Task: estimate the r²SCAN+rVV10 result for a 0°-aligned ZrSe<sub>2</sub>-on-GaSe heterobilayer in the AbbA CaB registry (atomic planes listed from the bottom, A/B/C for anions, layers strained to share one in-plane unit cell) (remark: not checked against measurements).
Answer: valence band maximum relative to the vacuum above (at 0.18 of the way from Γ to K) -5.898 eV, share of the valence band maximum on layer 1 from the bottom 85 %, share of the valence band maximum on layer 2 from the bottom 15 %, conduction band minimum relative to the vacuum above (at M) -5.194 eV, share of the conduction band minimum on layer 1 from the bottom 1 % and share of the conduction band minimum on layer 2 from the bottom 99 %

Task: estimate the HSE06 on r²SCAN geometries result for an H atom (neighbours Ga at 1.71 Å (which has 2 O), Ga at 1.77 Å (3 O); nearest O at 2.70 and 2.72 Å) at an O vacancy holding one H (charge 0; as H on metal; the missing O was bonded to 2 Ga and 1 Zn; nearest metals Ga at 1.7 Å, Ga at 1.8 Å, Zn at 3.1 Å, Zn at 3.4 Å and In at 3.8 Å) in amorphous InGaZnO4 of low density (5.24 g/cm³) (remark: not checked against measurements; a learned potential made the glass; this form is never the stable one in HSE06).
Answer: isotropic ¹H hyperfine coupling 92 MHz, principal ¹H hyperfine value (smallest in size) 88.0 MHz, principal ¹H hyperfine value (middle in size) 91.0 MHz and principal ¹H hyperfine value (largest in size) 98.0 MHz

Q: What does transition-state theory on ωB97M-V//r²SCAN+rVV10 give for the reaction C6H5S* + H2 → PhSH + H* at a full inhibitor layer of benzenethiol (bound by PhSH + NH2* → C6H5S* + NH3; 3.4 per nm²) on non-crystalline Si<sub>3</sub>N<sub>4</sub> with 4.3 surface NH<sub>2</sub> and 4.3 surface NH per square nanometer (1.16 nm² surface unit cell, gas-phase pressure of 10 Pa) (remark: r2SCAN+rVV10 missed its lab check on layers' densities and losses; its edge-sharing tetrahedra may be unusually reactive; one patch of a glass that a learned potential made; the loss may only thin the layer; the slab has a lower form)?
A: The log10 of the net rate per site in s⁻¹, ignoring competing reactions (150 °C) is -26.1, the log10 of the net rate per site in s⁻¹, ignoring competing reactions (250 °C) is -20.6, the log10 of the net rate per site in s⁻¹, ignoring competing reactions (350 °C) is -16.8 and the log10 of the net rate per site in s⁻¹, ignoring competing reactions (450 °C) is -14.1.

Q: What does DFT-r2SCAN give for an O atom (bonded to 4 In; 3.51 Å from the defect) at interstitial H (charge +1; as a hydroxyl; nearest metals Zn at 2.4 Å, Zn at 2.5 Å, In at 2.6 Å, In at 2.7 Å and In at 2.9 Å) in amorphous In-Zn oxide (In:Zn = 2:1) (remark: such values missed their lab check; a learned potential made the glass)?
A: The quadrupole coupling C_Q of ¹⁷O is -2.18 MHz and the field-gradient asymmetry η is 0.12.

Task: estimate the scalar-relativistic ωB97M-V result for a pair of neutral He and Cu atoms in vacuum (ΔE = E<sub>pair</sub> − ΣE_atom, lowest electronic state identified) (remark: not checked against measurements).
Answer: interaction energy (1.2 Å apart) 3.248 eV, interaction energy (1.3 Å apart) 2.068 eV, interaction energy (1.4 Å apart) 1.378 eV, interaction energy (1.5 Å apart) 0.966 eV, interaction energy (1.6 Å apart) 0.712 eV and interaction energy (1.8 Å apart) 0.430 eV

Task: estimate the binary-encounter-Bethe (BEB) theory on Hartree-Fock orbitals with an ωB97M-V threshold result for gaseous ZrCl3(OtBu) (name: (tert-butoxo)trichlorozirconium) (remark: not checked against measurements; Hartree-Fock's electronic state may differ from DFT's).
Answer: total electron-impact ionization cross section at 12 eV 0.366 Å², total electron-impact ionization cross section at 15 eV 2.33 Å², total electron-impact ionization cross section at 20 eV 7.91 Å², total electron-impact ionization cross section at 30 eV 15.8 Å², total electron-impact ionization cross section at 50 eV 22.5 Å² and total electron-impact ionization cross section at 70 eV 24.1 Å²

Q: What does DD-PBE0 on HSE06 geometries give for substitutional N on the O site in rutile SnO<sub>2</sub> (#136) (charge +2, spin 1/2, about C1 symmetry, nucleus: Sn with 6 O at 2.04 to 2.09 Å, 4.31 Å from the atom with the most spin) (remark: this charge is never the stable one)?
A: The net spin on the atom (in its Voronoi cell) is 0.000 electrons.

Q: What does RPBE on rescaled r²SCAN geometries (VASP) give for germanium on an aluminum site at a coherent twin boundary (CTB) on (111) in Al (#225) (remark: not checked against measurements)?
A: The segregation energy (on the site nearest the fault plane, negative if bound) is -0.052 eV.

Task: estimate the r²SCAN+rVV10 result for the band of the bend of SiH bonded to three Si (mixed with the bend of SiH bonded to Ge and two Si; 4 modes per cell) at the reacting site after the step Cl* + H* → HCl(g) (at two bonded surface atoms (Si-Cl and Ge-H)) on otherwise H-covered Si(110) (1.3 nm² cell) (remark: the product may have lower forms).
Answer: harmonic wavenumber of the band's lowest mode 618 cm-1 and harmonic wavenumber of the band's highest mode 634 cm-1

Q: What does ωB97M-V/C-PCM//B3LYP-D4 give for the aqueous oxidation of the Si-Si bond of Si(OSiH3)(SiH3)2-SiH3 (a cluster model of silicon under its native oxide) by H2O2 (3 further explicit waters, etchant at 1 mol/L, multistep oxidation) (remark: this method missed its lab check; the change with temperature is unreliable)?
A: The log10 of the Eyring rate per bond in s⁻¹ (80 °C, 1 mol/L of etchant) is -6.7.

Q: What does HSE06 on r²SCAN geometries give for a Ga atom (bonded to 4 O; 3.04 Å from the defect) at an O vacancy holding one H (charge +1; as H on metal; the missing O was bonded to 1 Ga and 3 Zn; nearest metals Ga at 1.7 Å, Zn at 2.1 Å, Zn at 2.1 Å, Zn at 2.3 Å and Ga at 3.0 Å) in amorphous oxide with a metal composition of In:Ga:Zn = 1:3:2 (remark: such values missed their lab check; a learned potential made the glass)?
A: The quadrupole coupling C_Q of ⁷¹Ga is 16.1 MHz.

Q: What does PBE0-D3(BJ) on r²SCAN+rVV10 geometries give for the reaction Si-O + HF → Si-F + H-O of one molecule with one Si-O bond in a-Zn<sub>2</sub>SiO<sub>4</sub> (for one 1.64 Å Si–O bond chosen for a low-energy transition state, attacked Si bonded to 4 O, leaving O bonded to 1 Si and 2 Zn at 108° and 125° to that bond) (remark: barely checked against measurements; a learned potential made the glass; other bonds change too; probably about 0.2 eV too low, to judge by coupled cluster on molecules; the search is unsure in glasses with a metal; the molecule is no longer intact at the start; a higher saddle may lie on the way)?
A: The activation barrier (from the molecule's lowest state beside the bond) is 0.64 eV.

Q: What does transition-state theory on r²SCAN+rVV10 give for the reaction [C2H2N3]* + Ru(EtCp)2 → EtCp* + [C2H2N3]Ru(EtCp) (Ru(EtCp)2 = bis(ethylcyclopentadienyl)ruthenium) at a full inhibitor layer of 1,2,4-triazole (bound by triazole + OH* → C2H2N3* + H2O; 3.4 per nm²) on a-SiO<sub>2</sub> (4.1 OH/nm²) (1.45 nm² surface unit cell, gas-phase pressure of 10 Pa) (remark: not checked against measurements; a higher saddle may lie on the way; from a constrained structure, not a true saddle; one patch of a glass that a learned potential made; the slab has a lower form; with estimated vibrations)?
A: The Arrhenius activation energy of the reaction from the adsorbed state (250 °C) is 3.22 eV, the log10 of the prefactor of the reaction from the adsorbed state in s⁻¹ (250 °C) is 11.1, the log10 of the rate constant of the reaction from the adsorbed state in s⁻¹ (250 °C) is -19.9 and the log10 of the reaction probability per collision (250 °C) is -31.6.

Q: What does rev-vdW-DF2 give for the band of the Si-H stretch of SiH3 bonded to Si (the higher in wavenumber of 2 such; one mode per cell) at the reacting site after the step Si2H6(g) → Si2H5* + H* (at the two atoms of one dimer (bare Si and bare Si)) on clean Si0.25Ge0.75(001)-2×1 (2.5 nm² cell) (remark: the product may have lower forms)?
A: The mean length of the stretching bonds is 1.497 Å.

Q: What does HISS give for substitutional N at the O site in a-InGaZnO with In:Ga:Zn = 5:1:3 (first coordination shell of the O site before defect formation: Zn 1.99 Å, In 2.08 Å, Zn 2.12 Å, In 2.19 Å) (remark: a learned potential made the glass; not checked against measurements, and a related check on crystals missed; one site in one model; may include the glass's own relaxation)?
A: The transition level below conduction band (+1/-1) is 0.95 eV and the transition level above valence band (+1/-1) is 2.12 eV.

Task: estimate the r²SCAN+rVV10 result for an unsupported (001) nanosheet comprising 8 cationic layers of m-HfO<sub>2</sub> (P21/c) (bare surfaces) (remark: not checked against measurements).
Answer: mean bond length in cation layer 1 (counted from the surface, mean of both faces) 2.055 Å, mean bond length in cation layer 2 (counted from the surface, mean of both faces) 2.115 Å, mean bond length in cation layer 3 (counted from the surface, mean of both faces) 2.122 Å and mean bond length in cation layer 4 (counted from the surface, mean of both faces) 2.123 Å

Q: What does detailed balance with unit sticking on optB88-vdW//rev-vdW-DF2 give for Mo(110) with adsorbed AlBr (remark: the same calculation in rev-vdW-DF2 missed its lab check on binding energies; some starts fell apart, so it may be short-lived)?
A: The log10 of the desorption rate constant in s⁻¹ (200 °C) is -12.1, the log10 of the desorption rate constant in s⁻¹ (300 °C) is -7.2 and the log10 of the desorption rate constant in s⁻¹ (400 °C) is -3.9.

Task: estimate the B2GP-PLYP-D3(BJ)//ωB97X-D3(BJ) result for the gas-phase dissociative electron attachment e⁻ + ZnCl(dmae) → ZnCl + dmae⁻ (dmae: 2-dimethylaminoethoxo) (remark: not checked against measurements).
Answer: thermochemical threshold energy at 0 K 2.56 eV

Q: What does HISS + transition-state theory with a kT/h prefactor give for the •Si≡Si3 defect near the Si<sub>2</sub>N<sub>2</sub>O/Si(001) interface (1.0 Å into the Si from interface 2, total charge 0, reaction: Si• + H2 → Si-H + H) (remark: one path at one site in one model; the released atom ends up bonded, not free; an end point may not be fully relaxed; the same calculation in HSE06 missed its lab check)?
A: The log10 of the zero-point-corrected forward rate per second (at 125 °C) is 3.7 and the log10 of the zero-point-corrected forward rate per second (at 400 °C) is 7.7.

Task: estimate the scalar-relativistic r²SCAN result for an isolated pair of neutral Sr and Tc atoms (lowest electronic state found).
Answer: highest occupied orbital energy (0.7 Å apart) -3.78 eV, highest occupied orbital energy (0.8 Å apart) -4.30 eV, highest occupied orbital energy (0.9 Å apart) -5.00 eV, highest occupied orbital energy (1 Å apart) -5.66 eV, highest occupied orbital energy (1.1 Å apart) -5.09 eV and highest occupied orbital energy (1.2 Å apart) -4.75 eV

Task: estimate the r²SCAN+rVV10 result for monoclinic Hf<sub>0.5</sub>Zr<sub>0.5</sub>O<sub>2</sub> (P21/c) alloyed with Ge at 3.12% of the metal sites (cell and ions relaxed to zero stress, single Zr<sub>16</sub>Hf<sub>15</sub>GeO<sub>64</sub> SQS cell).
Answer: density 7.851 g/cm³ and effective polar phonon frequency 347 cm-1

Task: estimate the RPBE result for Ni_Al–V_Al defect complex in Ni<sub>5</sub>Al<sub>3</sub> (#65) (with lattice parameters ordered a < b) (remark: not checked against measurements; a lower form of the defect may exist).
Answer: binding energy (positive if they attract) (Al vacancy and Ni on Al's site) -0.05 eV

Q: What does DFT-r2SCAN give for O_i in a-In-Ga-Zn-O (In:Ga:Zn = 4:1:1) (at a site where it relaxes in charge state 0 to a peroxide ion, with O–In bonds of 2.22, 2.30 and 2.30 Å on one O and 2.16 and 2.17 Å on the other) (remark: a learned potential made the glass; not checked against measurements, and a related check on crystals missed; a single hole may be bound too weakly; one site in one model; includes a lasting rearrangement of the glass)?
A: The transition level below conduction band (0/-1) is 0.04 eV, the transition level below conduction band (-1/-2) is 0.67 eV, the transition level above valence band (0/-1) is 1.03 eV and the transition level above valence band (-1/-2) is 0.40 eV.

Q: What does PBE0-D3(BJ)//ωB97X-D3(BJ) give for the gas-phase dissociative electron attachment e⁻ + TaCl(OMe) → Ta(OMe)⁻ + Cl (remark: not checked against measurements; a ground state's spin is unsure)?
A: The thermochemical threshold energy at 0 K is 5.00 eV.

Task: estimate the r²SCAN-D4/SMD//B3LYP-D4 with no outer waters result for the aqueous equilibrium [Zn(H2O)6]²⁺ + C4H2O4²⁻ ⇌ [Zn(C4H2O4)(H2O)5] + H2O (ligand, in any protonation state: maleate) (remark: the same calculation in ωB97M-V/SMD missed its lab check; the method's mean absolute error on like measurements is 8.8 log units).
Answer: log10 of the binding constant at 25 °C 11.7

Task: estimate the DFT-HSE06 result for the (211) twin boundary in rutile TiO2 (remark: not checked against measurements; may depend on the cell's size).
Answer: work of separation 1.39 J/m²

Q: What does DFT-HSE06 give for O_i in a-In-Ga-Zn-O (In:Ga:Zn = 1:1:4) (at a site where it rests at charge 0 as a peroxide ion, with O bonded to Zn at 2.09 Å, Zn at 2.48 Å, In at 2.58 Å, and O bonded to Zn at 2.07 Å, In at 2.20 Å, In at 2.23 Å) (remark: a learned potential made the glass; not checked against measurements, and a related check on crystals missed; a single hole may be bound too weakly; one site in one model)?
A: The effective correlation energy U is -0.27 eV.

Task: estimate the BEEF-vdW on rescaled rev-vdW-DF2 geometries result for substitutional Ti at a site 3.9 Å below the Pd(100) surface (remark: the same calculation in rev-vdW-DF2 missed its lab check on pure metals).
Answer: substitution energy (Ti taken from solid Ti, Pd returned to solid Pd) -3.16 eV

Task: estimate the rev-vdW-DF2 result for CH<sub>4</sub> on the silicon-terminated IrSi(011) surface, Miller index referred to axes b < a < c (remark: this method missed its lab check on binding energies).
Answer: harmonic free energy of adsorption at 10 Pa (200 °C) 0.65 eV, harmonic free energy of adsorption at 10 Pa (300 °C) 0.80 eV and harmonic free energy of adsorption at 10 Pa (400 °C) 0.95 eV

Q: What does RPBE//rev-vdW-DF2 give for the reaction Mo((CH3)3CN)2(N(CH3)2)2(g) + Si2Cl6(g) + 4 H2(g) → MoSi2(s) + 2 CH3C(CH2)CH3(g) + 2 CH3NCH2(g) + 6 HCl(g) + 2 NH3(g) (remark: this method missed its lab check, putting depositions too far uphill)?
A: The electronic reaction energy is 3.62 eV, the reaction free energy with each gas at 1 bar (200 °C) is -1.09 eV, the reaction free energy with each gas at 1 bar (300 °C) is -2.03 eV and the reaction free energy with each gas at 1 bar (400 °C) is -2.97 eV.

Task: estimate the scalar-relativistic r²SCAN result for a pair of neutral Co and Ge atoms in vacuum (lowest electronic state found, unrestricted calculation).
Answer: net number of unpaired spins (1.2 Å apart) 1, net number of unpaired spins (1.3 Å apart) 1, net number of unpaired spins (1.4 Å apart) 1, net number of unpaired spins (1.5 Å apart) 1 and net number of unpaired spins (1.6 Å apart) 1

Q: What does rev-vdW-DF2 give for the surface dissociation step O<sub>2</sub>(ad) → 2 O(ad) on rhodium(211) (remark: this method missed its lab check; it probably has a faster way to split)?
A: The activation barrier from the adsorbed reactant is 0.23 eV and the energy of the transition state relative to the gas-phase reactant is -1.99 eV.